First-principles data

Crystal  System  Theory  Remark  Stable charge state at the VBM of 4H-SiC [e]  q at E_F = E_CBM (4H-SiC) [e]
C interstitial near the nitrided SiO2/4H-SiC interface on the polar faces  1.2 Å into the amorphous SiO2 from interface 1, the Si face, (0001), of 4H-SiC against nitrided SiO2, bonded to 1 C + 1 H at charge +2, bonded to 1 C + 1 H + 2 Si at charge -2  HSE  one site in one model; shallow levels aren't counted; the defect moves or rebonds away from this site  2  -2